Fe3Al2 (Fdd2), (010) surface, 12.3 Å film; PBEsol; average nearest-neighbor distance ⟨dNN⟩ 2.387 Å; slab thickness between the outermost nuclei 10.77 Å; separation of the closest pair of atoms 2.261 Å